{"formula": "VMo3B4", "sg": "Pm, monoclinic", "xc": "r2SCAN", "mean distance from V to its 7 nearest neighbours [Å]": 2.307, "mean distance from Mo to its 7 nearest neighbours [Å]": 2.340}